O vacancy near the amorphous HfO$_2$/amorphous InGaZn$_4$O$_7$ interface, 2.7 Å into the amorphous InGaZn4O7 from interface 1, at a site bonded to 1 Ga + 3 Zn by DFT (r2SCAN) (remark: one site in one model; one charge is only metastable; includes a wider rearrangement of the stack; not converged with the cell's size; a lower structure may be missing; the same calculation in HSE06 missed its lab check) -> defect level (+2/+1) above E$_V$ of a-InGaZn$_4$O$_7$ 2.58 eV
V_O–N complex near the a-Al$_2$O$_3$/a-InGaZn$_4$O$_7$ interface, 1.0 Å into the amorphous InGaZn4O7 from interface 1 by hybrid DFT (HSE06) (remark: one site in one model; includes a wider rearrangement of the stack; this method missed its lab check) -> defect level (+2/0) above E$_V$ of a-InGaZn$_4$O$_7$ 1.38 eV, defect level (+2/-1) above E$_V$ of a-InGaZn$_4$O$_7$ 1.34 eV